[PBE] Ge2SeSO6 [Pm]: calculated direct band gap = 2.774 eV
[r²SCANh] Sr2TiZrO6 [I4/m]: calculated direct band gap = 3.909 eV